First-principles data

Crystal; Space group; Case; Method; Remark; Result; expt.
Ga4SeS3; P3m1; -; DFT (PBEsol); -; hole effective mass (harmonic mean over directions) 0.342 m_e; -
GaSbSrZr; Amm2, #38; -; DFT (PBE); -; "density of states N(E) averaged over approximately E_F ± 0.2 eV 0.652 states/eV per atom; Fermi velocity averaged over the Fermi surface 3.418 10⁵ m/s"; -
ordered Mo₀.₂₅W₀.₇₅Te₂; Pm, #6; -3.6% uniaxial strain along [100], other dimensions held; optB88-vdW; -; density of states N(E) averaged over approximately E_F ± 0.4 eV 0.274 states/eV per atom; -
CdCu₂O₄Sn; P312, #149; +3% biaxial strain in the (10-10) plane, other dimensions held; DFT (PBEsol); doubtful; strain energy per atom 23.81 meV/atom; -
beta-Ge₂Hg₃K₂S₈; -; -3% uniaxial strain along [100]; HSE06@PBE; -; calculated band-gap energy 2.45 eV; unstrained Ge2Hg3K2S8 (monoclinic, C2): band gap = 2.7 eV
Pd2Ge; P63/mmc; -; DFT (PBEsol); -; density of states N(E) averaged over approximately E_F ± 0.2 eV 0.513 states/eV per atom; -
cubic perovskite AlO₃Y; -; -; SevenNet-0+D3(BJ) (machine-learned potential); -; minimum optical phonon frequency ω_min at the Γ point (imaginary modes negative) -63.71 1/cm; -
CuZr; Pm-3m; -2% biaxial strain in the (111) plane; LDA+SOC; doubtful: the average over energy may be far from the value at the Fermi level itself, and can even change the other way; density of states N(E) averaged over approximately E_F ± 0.2 eV 1.332 states/eV per atom; -
NaBaCeSbO6; F-43m; -; DFT (LDA); doubtful: it includes the strain energy of another functional's geometry; formation enthalpy -2.75 eV per atom; -
ordered Ge₀.₅Si₀.₅O₂; P2₁/c, #14; +2.4% biaxial strain in the (010) plane; DFT (LDA); -; calculated minimum direct band gap 2.010 eV; -
monoclinic AlGaO₃; -; +5.4% shear strain between [001] and [010]; DFT (PBEsol); -; "strain energy per atom 5.062 meV/atom; shear stress 3.002 GPa"; -
MgN₂Si; P3m1, #156; at 12 GPa; SevenNet-0+D3(BJ) (machine-learned potential); -; minimum optical phonon frequency ω_min at the Γ point (imaginary modes negative) 174.2 1/cm; -